Simulation summary

corundum (alumina), Ir_i defect, charge -2, spin 1/2, about C1 symmetry, nucleus: O with 3 Al at 1.81 to 1.92 Å and 1 Ir at 2.31 Å, part of the defect, 2.31 Å from the atom with the most spin | r2SCAN on HSE06 geometries (remark: a lower, rearranged state exists) | eQV_zz/h at the ¹⁷O nucleus -3.72 MHz | Voronoi atomic spin population ρ 0.165 electrons
m-hafnium oxide, vanadium incorporated on the Hf sublattice, charge -1, spin 1, about C1 symmetry, nucleus: O with 1 V at 2.02 Å and 2 Hf at 2.02 to 2.10 Å, 2.02 Å from the atom with the most spin | r2SCAN on HSE06 geometries | eQV_zz/h at the ¹⁷O nucleus -1.31 MHz | Voronoi atomic spin population ρ 0.014 electrons